{"formula": "amorphous In-Ga-Zn oxide (In:Ga:Zn = 2:1:1)", "case": "O atom (bonded to 1 In, 1 Ga and 1 Zn at 1.86 to 2.05 Å), defect-free, quenched sample 3", "xc": "LAK on r2SCAN geometries", "remark": "such values missed their lab check; a learned potential made the glass", "quadrupole coupling C_Q of ¹⁷O [MHz]": 5.43}
{"formula": "F impurity at the coincidence-matched Ir(111)/bilayer-graphene heterointerface", "case": "one solute atom per 0.83 nm², matched at 13:16 surface cells, rotated by 13.9°, graphene strained by -0.5% and -0.5%", "xc": "rev-vdW-DF2", "remark": "the same calculation in r2SCAN missed its lab check; an idealized interface, with no sites tried inside the graphene", "Rice-Wang change in the work of separation per solute atom (negative if embrittling) (solute on the graphene fracture surface) [eV]": 0.94}
{"formula": "gaseous CF2ClI⁺", "case": "doublet, cation of: chlorodifluoroiodomethane", "xc": "ωB97X-D3(BJ)", "F-C-I angle [degrees]": 110}
{"formula": "dissociative ionization of gas-phase HfF3(NH2) by electron impact to give HfF2(NH2)⁺ + F + 2e⁻", "xc": "ωB97M-V//ωB97X-D3(BJ)", "remark": "not checked against measurements", "thermochemical threshold energy at 0 K [eV]": 14.07}
{"formula": "reaction PF4(g) → PF3(g) + F(g)", "xc": "PBE0-D3(BJ)//ωB97X-D3(BJ)", "remark": "not checked against measurements", "bond dissociation energy at 0 K [eV]": 2.47}
{"formula": "otherwise bare In2O3(111) slab in the bixbyite structure carrying 3.4 adsorbed HCl per nm²", "case": "removal of one surface atom as InCl3(g), 1.78 nm² cell", "xc": "RPBE//r2SCAN+rVV10", "remark": "not checked against measurements; an upper bound", "removal energy (at the easiest site found, with any ligands taken from the surface) [eV]": 1.33}
{"formula": "clean amorphous InGaZnO4 surface", "case": "F atom (bonded to B; one of 2 alike) of intact adsorbed BF3, coverage 0.86 per nm²", "xc": "HSE06 ΔSCF on r2SCAN+rVV10 geometries", "remark": "its lab check passed, but had no case like this; one small patch, and a learned potential made the glass", "core-level F 1s binding energy (from the vacuum level of the adsorbate-free surface, calibrated to one measured line) [eV]": 691.74}
{"formula": "a-TiO2 with a surface OH coverage of 4.1 per nm²", "case": "reaction Ru(tmm)(CO)3 → Ru(tmm)(CO)2* + CO (Ru(tmm)(CO)3 = tricarbonyl(trimethylenemethane)ruthenium) at a full inhibitor layer of trimethoxy(propyl)silane (bound by Si(nPr)(OMe)3 + H* → SiC5H13O2* + CH4O; 2.0 per nm²), 1.46 nm² cell", "xc": "rev-vdW-DF2//r2SCAN+rVV10", "remark": "not checked against measurements; one patch of a glass that a learned potential made", "transition-state energy (relative to the separated reactants) [eV]": 1.35, "activation barrier (from the adsorbed state) [eV]": 1.94, "shift of the transition-state energy by the inhibitor (inhibited less uninhibited surface, each at its best site) [eV]": 0.30, "reaction energy (from the separated reactants to the adsorbed products) [eV]": 0.93, "reaction energy (from the separated reactants to the separated products) [eV]": 1.12}
{"formula": "amorphous indium gallium zinc oxide with an atomic ratio of In:Ga:Zn = 5:1:6", "case": "O atom (bonded to 1 In and 2 Zn; 3.60 Å from the defect) at interstitial H (charge -1; as H on metal; nearest metals In at 1.9 Å, In at 2.0 Å, In at 2.2 Å, Zn at 2.9 Å and In at 3.5 Å)", "xc": "HSE06 on r2SCAN geometries", "remark": "such values missed their lab check; a learned potential made the glass; usually not the lowest form at this charge; includes a lasting rearrangement of the glass; the sign means little, as η is near 1", "quadrupole coupling C_Q of ¹⁷O [MHz]": -3.23}
{"formula": "MgO:Be (rock salt, 4 Be_Mg in 16 f.u.)", "case": "one quasi-random cell, (111) film clamped to the lattice of TiN, space group P1, pseudocubic axes a ≤ b ≤ c", "xc": "PBEsol on r2SCAN+rVV10 geometries", "remark": "this method missed its lab check; for one orientation of the dopants", "optical permittivity along a": 3.18, "optical permittivity along b": 3.19, "optical permittivity along c": 3.18}
{"formula": "amorphous HfO2 with 6.7 OH per nm²", "case": "HfCl4 adsorbed on a full inhibitor layer of aniline (bound by aniline + OH* → C6H6N* + H2O; 4.2 per nm²), 1.19 nm² cell", "xc": "ωB97M-V//r2SCAN+rVV10", "remark": "not checked against measurements; one patch of a glass that a learned potential made", "molecular adsorption energy (negative if bound) [eV]": -0.69}
{"formula": "amorphous indium gallium zinc oxide with an atomic ratio of In:Ga:Zn = 1:3:2", "case": "H atom (of a hydroxyl; nearest O at 0.997 and 1.62 Å; its O has Ga at 1.84 Å (which has 4 O), In at 2.17 Å (6 O)) at interstitial H (charge +1; as a hydroxyl; nearest metals Zn at 2.4 Å, Ga at 2.4 Å, In at 2.7 Å, Zn at 3.1 Å and In at 3.1 Å)", "xc": "r²SCAN", "remark": "such values missed their lab check, which had only other elements; a learned potential made the glass", "quadrupole coupling C_Q of ²H [MHz]": 0.196, "field-gradient asymmetry η": 0.05}
{"formula": "dehydrated amorphous SiO2 with 1.4 free OH groups per nm² and strained, exposed Si atoms", "case": "reaction PH2(tBu) → PH(tBu)* + H* (opening one of the surface's Si-O bonds; PH2(tBu) = (tert-butyl)phosphine), 1.45 nm² cell, gas at 10 Pa", "xc": "transition-state theory on r2SCAN+rVV10", "remark": "this method missed its lab check on sticking probabilities; one patch of a glass that a learned potential made; the slab has a lower form; with estimated vibrations", "log10 of the prefactor of the reaction from the adsorbed state in s⁻¹ (250 °C)": 13.1, "log10 of the rate constant of the reaction from the adsorbed state in s⁻¹ (250 °C)": 1.7}
{"formula": "gaseous YCl2(NEtMe)⁻", "case": "doublet, anion of: dichloro(ethylmethylamido)yttrium", "xc": "ωB97X-D3(BJ)", "Hirshfeld charge on the Y atom [e]": 0.19, "Hirshfeld charge on each Cl atom [e]": -0.40, "Hirshfeld charge on the ethylmethylamido ligand [e]": -0.39, "Hirshfeld spin population on the Y atom": 0.91, "Hirshfeld spin population on each Cl atom": 0.02, "Hirshfeld spin population on the ethylmethylamido ligand": 0.06}
{"formula": "(001)-oriented polar orthorhombic Hf0.5Zr0.5O2 (space group Pca2_1) between short-circuited (110)-oriented molybdenum electrodes", "case": "8 cation planes thick, ordered alloy, bcc Mo strained to fit the film, abrupt single-domain model, polarization counted from cubic fluorite, with Nb in place of all the outermost cations and 1/2 O added for each outermost cation at its top interface, polarized toward the top interface", "xc": "PBEsol on r2SCAN+rVV10 geometries", "remark": "not checked against measurements", "shift of the top interface's electron barrier from the stoichiometric interface's [eV]": 0.22}
{"formula": "N_O in amorphous Ga-Zn oxide (Ga:Zn = 1:5)", "case": "at an O site originally bonded to Zn at 1.89 Å, Zn at 1.94 Å, Zn at 1.96 Å, Zn at 2.19 Å", "xc": "DD-PBE0", "remark": "a learned potential made the glass; not checked against measurements, and a related check on crystals missed; a single hole may be bound too weakly; one site in one model", "effective correlation energy U [eV]": -0.03}
{"formula": "4H-CSi", "sg": "#186", "case": "V_Si-V_Si associate, on the hexagonal site of Si and the quasi-cubic site of Si, net spin 6 μB at charge -2 and 5 μB at charge -3, in a metastable form at charge -2 and -3", "xc": "HSE06", "remark": "the same atoms are lower as another defect; the pair isn't bound at some charges; such energies were too low in their lab check", "vertical emission energy if radiative (electron capture at charge -2) [eV]": 0.16, "vertical photoionization energy (electron release from charge -3) [eV]": 0.80, "vertical emission energy if radiative (hole capture at charge -3) [eV]": 2.35, "vertical photoionization energy (hole release from charge -2) [eV]": 2.98}
{"formula": "zinc-blende GaSb", "case": "Hf_Ga", "xc": "G₀W₀@r2SCAN + r2SCAN+rVV10 relaxation energies", "remark": "an unsure finite-size correction; spin-orbit coupling matters here, and is left out; less sure for a partly filled d or f shell; a charge may not be stable; not converged with the cell's size; not checked against measurements", "transition level above valence band (+1/0) [eV]": 0.89}
{"formula": "(100)-oriented Si0.5Ge0.5 with a bare surface (tilted dimers, p(2×2) superstructure)", "case": "C atom (bonded to 3 F and C; one of 2 alike) of intact adsorbed hexafluoroacetylacetone (enol), coverage 0.82 per nm²", "xc": "r2SCAN ΔSCF on r2SCAN+rVV10 geometries", "remark": "not checked against measurements; one random arrangement of the alloy; less sure, as electrons probably drifted into a level that the hole pulls down", "core-level C 1s binding-energy shift (relative to C bonded to 3 F and C in gaseous Hhfac, 1.34, 1.34, 1.34 and 1.52 Å from its heavy neighbours) [eV]": -2.29, "final-state (screening) part of the C 1s shift (relative to C bonded to 3 F and C in gaseous Hhfac, 1.34, 1.34, 1.34 and 1.52 Å from its heavy neighbours) [eV]": -1.74}
{"formula": "CCHCHCHC on Mo(110)", "xc": "rev-vdW-DF2", "shortest bond from adsorbate C to surface Mo [Å]": 2.03, "longest C-C bond length within the adsorbate [Å]": 1.44, "C-H bond length within the adsorbate [Å]": 1.10}
{"formula": "hydrogenated a-Si containing 10 atomic percent hydrogen (represented by H12Si108)", "case": "reaction Si-H + HF → Si-F + H2 of one molecule with one Si-H bond, at one 1.5 Å bond picked as typical, with the attacked Si bonded to H at 1.50, Si at 2.30, Si at 2.30 and Si at 2.36 Å, and the leaving H to 1 Si", "xc": "r2SCAN+rVV10", "remark": "this method missed its lab check on reaction energies; a learned potential made the glass; some cells of the glass have a lower form", "reaction energy (from the free gas and the empty glass, with the by-product removed to the gas, negative if favourable) [eV]": -1.00}
{"formula": "HCl adsorbate on Mo3Si(110), Si-terminated", "xc": "detailed balance with unit sticking on optB88-vdW//rev-vdW-DF2", "remark": "the same calculation in rev-vdW-DF2 missed its lab check on binding energies", "log10 of the desorption rate constant in s⁻¹ (200 °C)": 11.5, "log10 of the desorption rate constant in s⁻¹ (300 °C)": 11.9, "log10 of the desorption rate constant in s⁻¹ (400 °C)": 12.2}
{"formula": "Cu", "sg": "#225", "case": "[011]-oriented step edge on the (100) face, unreconstructed, one layer high, from the vicinal (5 -1 1) surface with terraces 6.3 Å wide", "xc": "PBEsol", "remark": "rough, as it depends on the slab's thickness; such dipoles came out smaller than the few measured ones", "step dipole moment per period (positive if it lowers the work function) [D]": 0.030}
{"formula": "silicon dangling bond with two Si neighbors and one O neighbor, near the interface between Si(001) and SiO2", "case": "1.2 Å into the Si from interface 1, total charge 0, reaction: Si• + H2S → Si-SH + H", "xc": "HSE06", "remark": "one path at one site in one model; the bonds that change differ from those named; the released atom ends up bonded, not free; not checked against measurements", "reverse barrier [eV]": 1.01}
{"formula": "low-temperature Ni3Sn2", "case": "r2SCAN structure, axes b < a < c", "xc": "r²SCAN", "product ρλ of resistivity and mean free path (constant mean free path, along a) [×10⁻¹⁶ Ω m²]": 10.2, "product ρλ of resistivity and mean free path (constant mean free path, along b) [×10⁻¹⁶ Ω m²]": 16.8, "product ρλ of resistivity and mean free path (constant mean free path, along c) [×10⁻¹⁶ Ω m²]": 19.7, "product ρλ of resistivity and mean free path (constant mean free path, from the conductivity's mean over directions) [×10⁻¹⁶ Ω m²]": 14.4}
{"formula": "Si2N2O", "sg": "Cmc21", "case": "vacancy of O next to a vacancy of O, charge +2, atom: N with 3 Si at 1.65 to 1.77 Å, 2.7 Å from the defect", "xc": "PBEsol ΔSCF on r2SCAN geometries", "remark": "such values missed their lab check", "core-level N 1s binding-energy shift (relative to the perfect crystal) [eV]": 1.95}
{"formula": "monoclinic O2Zr", "case": "C_i, charge +1, spin 1/2, about C1 symmetry, nucleus: O with 4 Zr at 2.10 to 2.26 Å, 2.57 Å from the atom with the most spin", "xc": "r2SCAN on HSE06 geometries", "remark": "this charge is never the stable one; in a test radical the isotropic part was over 25% off the all-electron value", "isotropic ¹⁷O hyperfine coupling a [MHz]": -16.8, "axial ¹⁷O hyperfine coupling b (A∥ = a + 2b) [MHz]": -2.89}
{"formula": "wurtzite ZnO doped with 8.33% Be on the cation sites", "case": "stress-free, one quasi-random Zn44Be4O48 cell, uniform polarization reversal through the layered hexagonal structure", "xc": "HSE06 on r2SCAN+rVV10 geometries", "remark": "not checked against measurements", "switching barrier [meV per formula unit]": 154.3}
{"formula": "gas-phase dissociative electron attachment e⁻ + RuCp(SiH3)(CO)2 → RuCp(CO)2⁻ + SiH3", "xc": "ωB97M-V//ωB97X-D3(BJ)", "remark": "not checked against measurements", "thermochemical threshold energy at 0 K [eV]": 1.43}
{"formula": "tetragonal (P4mm) BaTiO3(001) sandwiched between RuO2-terminated SrRuO3(001) electrodes under short-circuit conditions", "case": "17 cation planes thick, ending in BaO, cubic perovskite SrRuO3 strained to fit the film, abrupt single-domain model, with Pb in place of all the outermost cations at its top interface, polarized away from the top interface, at the interface that the polarization points away from", "xc": "r2SCAN+rVV10", "remark": "not checked against measurements", "areal density of contacts from the film's O to the electrode's Ru [per nm²]": 6.4, "shortest length of contacts from the film's O to the electrode's Ru [Å]": 1.95, "mean length of contacts from the film's O to the electrode's Ru [Å]": 1.95, "areal density of contacts from the film's Pb to the electrode's Ru [per nm²]": 25.4, "shortest length of contacts from the film's Pb to the electrode's Ru [Å]": 3.48, "mean length of contacts from the film's Pb to the electrode's Ru [Å]": 3.48}
{"formula": "Si-I", "case": "Pd_Si, charge +1, spin 1/2, about C3v symmetry, nucleus: Pd with 4 Si at 2.38 to 2.40 Å, part of the defect, 2.4 Å from the atom with the most spin", "xc": "DD-PBE0 on HSE06 geometries", "remark": "transition-metal guests' couplings missed their lab check; the orbital term is left out, and may be large", "isotropic ¹⁰⁵Pd hyperfine coupling a [MHz]": -1.61, "axial ¹⁰⁵Pd hyperfine coupling b (A∥ = a + 2b) [MHz]": -21.5}
{"formula": "CH3N(C)CH2CH on the Al/Co-terminated (110) surface of CoAl", "xc": "rev-vdW-DF2", "remark": "the program warned about an electronic state", "net Bader charge on the adsorbate [e]": -1.27, "work function change on adsorption (one adsorbate per 0.91 nm²) [eV]": -1.32, "highest harmonic wavenumber of the adsorbate [cm-1]": 3045}